First-principles data

Compound & Space group & Functional & Formation energy [eV per atom] \\
\hline
CrGaSe$_{3}$ & P-3m1, No. 164 & r²SCAN+rVV10 & -0.74 \\